Computed values

Formula	Space group	System	Theory	Remark	Result	observed
γ-molybdenum monocarbide	P-6m2	point defect Bi_Mo, 1 in 18	r2SCAN	-	lattice parameter a 2.939 angstrom; c 2.835 angstrom; mean dopant-site bond length (CN = 6) 2.405 angstrom; relative variation of the volume per atom 2.583 %	-
Ag2Se2S	C2/m	-	PET-OMat-S (machine-learned potential)	-	Voigt–Reuss–Hill shear modulus 7.38 GPa; Young's modulus E in the Hill approximation 20.89 GPa; highest zone-center phonon frequency of the computed cell 352.2 1/cm; isotropic Poisson ratio (VRH) 0.414; longitudinal sound velocity v_l (polycrystalline) 3.016 km s⁻¹; polycrystalline transverse sound velocity 1.153 km s⁻¹	-
monoclinic TaPt3Ni	C2/c	(0 0 1)-oriented surface, 6.7 Å film	HSE12s	doubtful: it includes the strain energy of another functional's geometry	surface energy σ 2.14 J/m²	-
monoclinic BiTeO3I	P21/c	point defect Pb_Bi, 1 in 4	r²SCAN+rVV10	doubtful	total spin magnetic moment of the cell 0.391 μ_B; highest spin moment of any atom 0.288 μ_B	-
rhombohedral Hf4C3	R-3m	(11-20)-oriented surface, 8.2 Å film	MS-B86bl	-	work function φ 3.12 eV	-
BaSi	Pnma	neutral Si vacancy, 32-atom cell, Si-rich	PET-OMAD-S (machine-learned potential)	-	E_form 1.58 eV	-
monoclinic InAl5Sb6	Pm	point defect Ge_Sb (site 6 of 6), 1 in 12	PBEsol	-	theoretical width of the largest electronic gap close to E_F 0.896 eV; theoretical HOMO-LUMO energy gap ΔE_HL 0.000 eV	-
rhombohedral Co3Cu4	R3m	-	MACE-MPA-0 (machine-learned potential)	-	lowest optical phonon frequency at Γ (imaginary shown as negative) 51.72 1/cm	-
rhombohedral ScAgTe2	R3m	(11-20)-oriented surface, 8.4 Å film	PET-OMAD-S+D3(BJ) (machine-learned potential)	-	surface energy σ 0.71 J/m²	-
monoclinic ZrHgS2	C2/c	(1 0 0)-oriented surface, 6.2 Å film	r2SCAN	-	valence band maximum below the vacuum level 5.74 eV	-
Au4InPbSb2	Fmmm	-	r2SCAN	-	near-Fermi-level density of states (DOS, window half-width ≈ 0.4 eV) 0.413 states/eV per atom	-
cubic ZrNi4Cu	F-43m	point defect Pt_Ni, 1 in 16	WC	-	near-Fermi-level density of states (DOS, window half-width ≈ 0.4 eV) 0.714 states/eV per atom	-
monoclinic ordered AgAlS0.5Se1.5	C2	(1 0 0)-oriented surface, 16.3 Å film	SCAN	-	E_vac − E_CBM 4.56 eV	-
HfZrTaS6	P312	neutral Hf interstitial, 27-atom cell	r2SCAN	-	near-Fermi-level density of states (DOS, window half-width ≈ 0.4 eV) 0.393 states/eV per atom	-
tetragonal HfZn8	I4/mmm	(1 1 0)-oriented surface, 11.7 Å film	vdW-DF-C09	-	surface energy σ 1.68 J/m²	-
Hf2Zr2S5Te3	P1	neutral Te vacancy (site 3 of 3), 24-atom cell	r²SCAN+D3(BJ)	-	average displacement of first-nearest-neighbor atoms away from the defect site 0.002 angstrom; displacement d_max of the most displaced host atom 0.046 angstrom	-
trigonal ordered In0.75Ga0.25P0.75As0.25	P3m1	point defect V_P[0] (next to 4 In), 32-atom cell	r2SCAN	-	average displacement of first-nearest-neighbor atoms away from the defect site -0.207 angstrom; displacement d_max of the most displaced host atom 0.650 angstrom	-
orthorhombic MnSe (manganese selenide)	Pmm2	point defect Cr_Mn (7-fold site), 1 in 12	HISS	-	theoretical width of the largest electronic gap close to E_F 2.398 eV; theoretical HOMO-LUMO energy gap ΔE_HL 2.398 eV; total spin magnetic moment of the cell 1 μ_B; highest spin moment of any atom 4.568 μ_B	undoped MnSe (NaCl type, Fm-3m): band gap = 2.5 eV
C15 TaV2	-	point defect Hf_Ta, 1 in 8	PET-MAD-S 1.6 (machine-learned potential)	-	ΔE_sub 0.62 eV	-
triclinic LiCdBO3 (lithium cadmium borate)	P-1	(1 1 0)-oriented surface, 13.1 Å film	GAM	-	valence band maximum below the vacuum level 5.07 eV	-
monoclinic GeSi2O6	C2/c	point defect Ga_Ge, 1 in 4	r2SCAN	-	ΔE_sub 2.20 eV	-
monoclinic Sc2Ge3Te6	Cm	-	N12	-	near-Fermi-level density of states (DOS, window half-width ≈ 0.4 eV) 0.239 states/eV per atom	-
Y2ScRh3	-	thin (010)-oriented layer, about 14 Å thick ({110} on the underlying cubic axes), with Co for the outermost Rh	BEEF-vdW	doubtful	near-Fermi-level density of states (DOS, window half-width ≈ 0.2 eV) 0.695 states/eV per atom	-
rhombohedral SrCaIr3Rh	R3m	-	r2SCAN	-	near-Fermi-level density of states (DOS, window half-width ≈ 0.4 eV) 0.903 states/eV per atom; energy of mixing ΔE_mix (reference states: Sr2Ir3Rh and Ca2Ir3Rh, both in space group R-3m) 11.70 meV per atom	-